Calculated properties

| formula | space group | case | functional | remark | result |
|---|---|---|---|---|---|
| tetragonal ScZrNi2 | P4/mmm | - | DFT-PBEsol | - | c13 97.91 GPa; c33 188.7 GPa; c44 44.11 GPa; free-carrier plasma energy averaged over all directions 5.490 eV; ω_p (basal plane) 5.499 eV; Drude plasma frequency for light polarized along c 5.472 eV |
| CMn2 | P-3m1 | - | PBEsol+DMFT | - | largest screened d-shell local moment in the paramagnetic phase 1.930 μ_B; largest unscreened (instantaneous) d-shell local moment 2.636 μ_B |
| rhombohedral Sr2SCl2 | R-3m | - | rev-vdW-DF2 | doubtful | c-axis lattice thermal conductivity at 300 K 0.977 W/m·K |
| tetragonal MgIn2Se4 | I-42m | +1.6% biaxial strain in (110), no Poisson relaxation | PET-MAD-S 1.6 (machine-learned potential) | - | strain-induced change in total energy 3.409 meV/atom; average in-plane stress (tensile positive) 1.149 GPa |
| tetragonal Ba2P | I41/amd | - | GAM | - | atomic volume 49.4 Å³ per atom |
| LaHgSi | I41md | - | DFT-r2SCAN | - | DOS near E_F (about ±0.2 eV) 0.530 states/eV per atom |
| InTi2C | R3m | - | rMS-RPBEl | - | atomic volume 15.2 Å³ per atom |
| WRuCu2 | I4/mmm | - | SOGGA | - | enthalpy of formation 0.25 eV atom⁻¹ |
| Ba2N2Br | C2/c | -1.6% uniaxial strain along [100] | r2SCAN+SOC | - | DOS near E_F (about ±0.2 eV) 0.450 states/eV per atom |
| monoclinic TiNb4 | C2/m | - | HSEsol | - | atomic volume 17.3 Å³ per atom |
| cubic Laves phase TiCo2 | - | - | MEAM (force field) | - | frequency of the lowest Γ-point optical mode (negative values denote imaginary frequencies) 94.29 cm^-1 |
| tetragonal MgYCu2 | P4/mmm | - | DFT-PBEsol | - | enthalpy of formation -0.11 eV atom⁻¹ |